Computed values

GGA-PBEsol run on Al₂GaB₂N₅ (R3m), (0001) biaxial strain, ε = -0.75% finished: lattice constant a = 2.895 Å, lattice constant c = 35.97 Å, density = 4.108 g/cm³, mean distance to the nearest neighbour = 1.687 Å, shortest distance from N to its first shell of neighbours = 1.503 Å, longest distance from N to its first shell of neighbours = 1.930 Å